When SnMe(NMe2)3 adsorbed on α-cristobalite SiO2(101) with 4.9 single silanols per nm² (molecularly adsorbed at 0.61 per nm²) is calculated with HSE06-D3//r2SCAN+rVV10 (remark: the same calculation in r2SCAN+rVV10 missed its lab check), the electronic adsorption energy ΔE_ads, exothermic negative is -1.42 eV.